Simulation summary

We ran rev-vdW-DF2 on the reaction Cu(hfac)(vtms)* + H* → Cu(vtms)* + Hhfac* on Al/Cu-terminated η2-CuAl(001) (axes b < c < a) (Hhfac: hexafluoroacetylacetone (enol), hfac: hexafluoroacetylacetonate, vtms: vinyltrimethylsilane, SiC5H12) (remark: the saddle is only one stage's, and another may be higher; DFT didn't follow the whole path) and found that its r(Cu···O) of the scissile bond in the transition structure is 2.11 angstrom, its r(O···H) of the newly forming bond in the transition structure is 1.36 angstrom, its ν_imag of the transition state (magnitude, slab frozen) is 1148 1/cm, its q_Bader(ads) at the TS is -2.06 e and its ΔE_ZPE‡ for the forward reaction is -0.06 eV.